Computed values

V-Al compound V3Al (Pm-3n, no. 223), Ga_Al center, 25% Ga by GGA-PBEsol → highest spin moment of any atom 0.121 μ_B